When CoCu$_{3}$Al$_{8}$ (space group #5) (biaxially strained by +1.5% in the (001) plane) is calculated with LDA, the density of states within about 0.4 eV of the Fermi level is 0.399 states/eV per atom.

We ran PBE+D3(BJ) on TaW$_{2}$MoS$_{8}$ (space group #187) (biaxially strained by -0.5% in the (0001) plane) and found that its density of states within about 0.4 eV of the Fermi level is 0.174 states/eV per atom, its energy relative to the unstrained cell is 0.961 meV/atom and its mean in-plane stress, positive in tension is -1.474 GPa.